Computed values

a-InGaZnO4 (cooling rate 3 K/ps), O atom (bonded to 1 In and 2 Ga at 1.82 to 2.09 Å), quenched structure 4, no defects; LAK on r²SCAN geometries (remark: such values missed their lab check; a learned potential made the glass); ¹⁷O C_Q: 5.40 MHz